DFT results

rVV10 gives Hf2PSe2 (space group R-3m, rhombohedral) an elastic stiffness constant C33 of 62.29 GPa, an elastic stiffness constant C44 of 16.61 GPa and a Poisson's ratio (Hill) of 0.251.
DFT-HSE06 gives MoPt3Al2 (space group P4/mmm) an elastic stiffness constant C33 of 329.0 GPa, an elastic stiffness constant C44 of 101.0 GPa, a Poisson's ratio (Hill) of 0.321, a longitudinal acoustic velocity (polycrystalline average) of 5.117 km s⁻¹, a S-wave velocity of the polycrystalline material of 2.629 km s⁻¹ and a θ_D from elastic constants of 359.9 K.
DFT-PBEsol predicts that GaTi3Zn2 (space group P4/mmm, tetragonal) has an elastic stiffness constant C33 of 164.6 GPa, an elastic stiffness constant C44 of 110.8 GPa and a Poisson's ratio (Hill) of 0.321.
DFT-PBEsol predicts that PdRuSc2 (space group P4/mmm, tetragonal) has an elastic stiffness constant C33 of 227.8 GPa, an elastic stiffness constant C44 of 54.89 GPa, a free-carrier plasma energy averaged over all directions of 4.058 eV, a Drude ħω_p (ab-plane component) of 3.609 eV, a Drude plasma energy ħω_p along the c axis of 4.833 eV and a (ρλ)_avg over directions of 20.13 10⁻¹⁶ Ω m².
DFT-PBEsol predicts that K2NaO4Sb (space group I-4, tetragonal) has an elastic stiffness constant C33 of 25.18 GPa, an elastic stiffness constant C44 of 13.03 GPa, a Poisson's ratio (Hill) of 0.375, a longitudinal acoustic velocity (polycrystalline average) of 3.521 km s⁻¹, a S-wave velocity of the polycrystalline material of 1.573 km s⁻¹ and a θ_D from elastic constants of 200.4 K.
optB88-vdW predicts that At2Cd (space group R-3m, rhombohedral) has an elastic stiffness constant C33 of 20.96 GPa, an elastic stiffness constant C44 of 4.73 GPa and a Poisson's ratio (Hill) of 0.301.
GAM predicts that KSiTl (space group P-6m2, hexagonal) has an elastic stiffness constant C33 of 29.53 GPa, an elastic stiffness constant C44 of 5.90 GPa, a Poisson's ratio (Hill) of 0.240, a longitudinal acoustic velocity (polycrystalline average) of 3.011 km s⁻¹, a S-wave velocity of the polycrystalline material of 1.762 km s⁻¹ and a θ_D from elastic constants of 179.3 K.
DFT-PBEsol predicts that LiNaO4Se (space group I-4, tetragonal) has an elastic stiffness constant C33 of 34.74 GPa, an elastic stiffness constant C44 of 11.32 GPa, a Poisson's ratio (Hill) of 0.361, a longitudinal acoustic velocity (polycrystalline average) of 4.096 km s⁻¹, a S-wave velocity of the polycrystalline material of 1.910 km s⁻¹ and a θ_D from elastic constants of 259.7 K.
DFT-PBEsol gives Cu2Ge4TiW (space group P4mm, tetragonal) an elastic stiffness constant C33 of 227.2 GPa, an elastic stiffness constant C44 of 90.06 GPa, a Poisson's ratio (Hill) of 0.285, a longitudinal acoustic velocity (polycrystalline average) of 5.215 km s⁻¹, a S-wave velocity of the polycrystalline material of 2.862 km s⁻¹ and a θ_D from elastic constants of 390.7 K.
DFT-HSE06 predicts that NbTa2W4 (space group R-3m, rhombohedral) has an elastic stiffness constant C33 of 364.0 GPa, an elastic stiffness constant C44 of 99.06 GPa, a Poisson's ratio (Hill) of 0.369, a longitudinal acoustic velocity (polycrystalline average) of 4.668 km s⁻¹, a S-wave velocity of the polycrystalline material of 2.125 km s⁻¹ and a θ_D from elastic constants of 279.8 K.
DFT-PBEsol gives AlCaCu (space group P4/nmm, tetragonal) an elastic stiffness constant C33 of 62.36 GPa, an elastic stiffness constant C44 of 36.06 GPa, a free-carrier plasma energy averaged over all directions of 5.451 eV, a Drude ħω_p (ab-plane component) of 6.340 eV, a Drude plasma energy ħω_p along the c axis of 2.954 eV and a (ρλ)_avg over directions of 11.62 10⁻¹⁶ Ω m².
DFT-r2SCAN gives Zr2N2O (space group I4/mmm) an elastic stiffness constant C33 of 275.8 GPa, an elastic stiffness constant C44 of 18.42 GPa, a Poisson's ratio (Hill) of 0.382, a longitudinal acoustic velocity (polycrystalline average) of 7.077 km s⁻¹, a S-wave velocity of the polycrystalline material of 3.095 km s⁻¹ and a θ_D from elastic constants of 398.3 K.
rVV10 predicts that TaW2S2Se4 (space group P3m1) has an elastic stiffness constant C33 of 49.70 GPa, an elastic stiffness constant C44 of 11.38 GPa and a Poisson's ratio (Hill) of 0.255.
DFT-PBEsol predicts that F3Na3O3W (space group R3, rhombohedral) has an elastic stiffness constant C33 of 66.61 GPa, an elastic stiffness constant C44 of 25.75 GPa, a Poisson's ratio (Hill) of 0.274, a longitudinal acoustic velocity (polycrystalline average) of 4.257 km s⁻¹, a S-wave velocity of the polycrystalline material of 2.376 km s⁻¹ and a θ_D from elastic constants of 331.8 K.
DFT-HSE06 predicts that In4NPAs2 (space group P-42m) has an elastic stiffness constant C33 of 105.6 GPa, an elastic stiffness constant C44 of 41.72 GPa, a Poisson's ratio (Hill) of 0.303, an empirical-model Hv of 5.064 GPa, a longitudinal acoustic velocity (polycrystalline average) of 4.578 km s⁻¹ and a S-wave velocity of the polycrystalline material of 2.434 km s⁻¹.
DFT-PBEsol predicts that CaCu2P2 (space group P-3m1, trigonal) has an elastic stiffness constant C33 of 107.2 GPa, an elastic stiffness constant C44 of 41.70 GPa, a free-carrier plasma energy averaged over all directions of 4.724 eV, a Drude ħω_p (ab-plane component) of 5.193 eV, a Drude plasma energy ħω_p along the c axis of 3.609 eV and a (ρλ)_avg over directions of 10.66 10⁻¹⁶ Ω m².